First-principles data

Calculations on SnV2Br6 (C2/m) with r2SCAN+U+rVV10 yield an electron effective mass along b of 1.0 m_0, a me* along a of 1.3 m_0 and a conduction-band effective mass normal to the (001) plane of 15 m_0.
Calculations on CsK₂Cu₃As₂ (R3̄m) with r2SCAN+rVV10 yield an in-plane (ab) electron effective mass of 0.32 m_0 and a c-axis electron effective mass of 0.47 m_0.
With r2SCAN+rVV10, we obtain for HgH₂SeBr₂ (Cmc2₁) a c-axis electron effective mass of 0.34 m_0, an electron effective mass along b of 0.39 m_0 and a me* along a of 0.49 m_0.
With r²SCAN, we obtain for Rb2PtAuO4 (Amm2) an electron effective mass along b of 17 m_0.
Calculations on Co₂CrTi₃(PO₄)₆ (R3) with r2SCAN+U yield a c-axis electron effective mass of 18 m_0.
With r2SCAN+rVV10, we obtain for Rb2BaHg2S4 (C2/m) an electron effective mass along b of 0.23 m_0, a me* at 29° from the ab-plane normal of 0.33 m_0 and a conduction-band effective mass at 8° from [101̄] of 0.38 m_0.
Calculations on Sr2TeBrCl (C2/m) with r2SCAN+rVV10 yield an electron effective mass along b of 0.36 m_0, an electron effective mass at 6° from the a axis of 1.2 m_0 and a me* at 6° from the ab-plane normal of 1.5 m_0.
With r2SCAN+rVV10, we obtain for Ba3AgNbS6 (R-3c) an in-plane (ab) electron effective mass of 1.4 m_0 and a c-axis electron effective mass of 0.47 m_0.